Compound	Case	Theory	Remark	Result
an isolated pair of neutral Te and Os atoms	lowest electronic state found, spin-unrestricted	scalar-relativistic r2SCAN	-	net number of unpaired spins at a separation of 1.6 Å 0.00; net number of unpaired spins at a separation of 1.8 Å 2; net number of unpaired spins at a separation of 2 Å 2; net number of unpaired spins at a separation of 2.2 Å 4
two-atom system of uncharged V and In in free space	lowest-energy state found, separate α and β spatial orbitals	scalar-relativistic LDA	unlike r2SCAN's	net number of unpaired spins at a separation of 0.45 Å 0.00; net number of unpaired spins at a separation of 1.1 Å 2; net number of unpaired spins at a separation of 1.2 Å 2
two-atom system of uncharged P and Hf in free space	lowest-energy state found, separate α and β spatial orbitals	scalar-relativistic r2SCAN	spin-contaminated, so the true ground state's may differ	net number of unpaired spins at a separation of 1.3 Å 1; net number of unpaired spins at a separation of 1.4 Å 1; net number of unpaired spins at a separation of 1.5 Å 1
an isolated pair of neutral Kr and Mo atoms	lowest electronic state found, spin-unrestricted	scalar-relativistic LDA	unlike r2SCAN's	net number of unpaired spins at a separation of 1.3 Å 0.00; net number of unpaired spins at a separation of 2.2 Å 4
an isolated pair of neutral Y and Lu atoms	lowest electronic state found, spin-unrestricted	scalar-relativistic Hartree-Fock	unlike r2SCAN's	net number of unpaired spins at a separation of 1 Å 2; net number of unpaired spins at a separation of 1.2 Å 4; net number of unpaired spins at a separation of 2 Å 4; net number of unpaired spins at a separation of 2.6 Å 2
an isolated pair of neutral P and Ar atoms	lowest electronic state found, spin-unrestricted	scalar-relativistic CCSD(T)	unlike r2SCAN's	net number of unpaired spins at a separation of 0.15 Å 1; net number of unpaired spins at a separation of 0.9 Å 1
two-atom system of uncharged V and Ga in free space	lowest-energy state found, separate α and β spatial orbitals	scalar-relativistic r2SCAN	-	net number of unpaired spins at a separation of 2 Å 6; net number of unpaired spins at a separation of 2.2 Å 6
two-atom system of uncharged Ne and I in free space	lowest-energy state found, separate α and β spatial orbitals	scalar-relativistic r2SCAN	-	net number of unpaired spins at a separation of 0.2 Å 3; net number of unpaired spins at a separation of 0.25 Å 3; net number of unpaired spins at a separation of 0.3 Å 1; net number of unpaired spins at a separation of 0.35 Å 1; net number of unpaired spins at a separation of 0.4 Å 1; net number of unpaired spins at a separation of 0.45 Å 1
two-atom system of uncharged Zr and Lu in free space	lowest-energy state found, separate α and β spatial orbitals	scalar-relativistic r2SCAN	-	net number of unpaired spins at a separation of 0.8 Å 1; net number of unpaired spins at a separation of 0.9 Å 3; net number of unpaired spins at a separation of 1 Å 1; net number of unpaired spins at a separation of 1.1 Å 1; net number of unpaired spins at a separation of 1.2 Å 3; net number of unpaired spins at a separation of 1.3 Å 3
two-atom system of uncharged Kr and Rb in free space	lowest-energy state found, separate α and β spatial orbitals	scalar-relativistic r2SCAN	-	net number of unpaired spins at a separation of 0.7 Å 1; net number of unpaired spins at a separation of 0.8 Å 1; net number of unpaired spins at a separation of 0.9 Å 1; net number of unpaired spins at a separation of 1 Å 3; net number of unpaired spins at a separation of 1.1 Å 3; net number of unpaired spins at a separation of 1.2 Å 3
two-atom system of uncharged Li and Lu in free space	lowest-energy state found, separate α and β spatial orbitals	scalar-relativistic r2SCAN	-	net number of unpaired spins at a separation of 0.9 Å 2; net number of unpaired spins at a separation of 1 Å 2; net number of unpaired spins at a separation of 1.1 Å 2; net number of unpaired spins at a separation of 1.2 Å 2; net number of unpaired spins at a separation of 1.3 Å 2; net number of unpaired spins at a separation of 1.4 Å 2
free, non-ionized sulfur atom	lowest-energy spin-unrestricted solution found	scalar-relativistic r2SCAN	-	net number of unpaired spins 2; highest occupied orbital energy -6.39 eV